Sr3Ru2O7 in I4/mmm, tetragonal, ε = +2% along [100], all other strain components zero; GGA-PBE; calculated band gap E_g: 0.00 eV
PbTiO3 in Amm2, orthorhombic, with the lattice vectors of BaTiO3; GW (G0W0@PBE); calculated band gap E_g: 3.80 eV
CuSbBr4 in P2/m, at 2 GPa; DFT-LDA; calculated band gap E_g: 0.83 eV
Ag4ClI3 in P3m1, trigonal, ε = +2% along [11-20], all other strain components zero; PBE+D3(BJ); calculated band gap E_g: 1.15 eV
h-BN in P6_3/mmc, hexagonal, ε = -2.4% along [1-100], all other strain components zero; rev-vdW-DF2; calculated band gap E_g: 3.58 eV; vs measured: unstrained BN (h-BN, P63/mmc): band gap 5.9 eV (approximate)
Ca2SSe in P-6m2; HSE06@PBE; calculated band gap E_g: 3.64 eV
wurtzite AlAs in P6_3mc, hexagonal; PW91; calculated band gap E_g: 1.79 eV; vs measured: AlAs (zinc blende, F-43m): band gap 2.2 eV (300 K)
alpha-NaAlO2, under uniaxial strain of +0.5% in the [1-100] direction; GGA-PBE; calculated band gap E_g: 4.70 eV